DFT results

Task: estimate the WC result for VIr (Pm-3m).
Answer: total magnetic moment per atom 0.75 Bohr magnetons per atom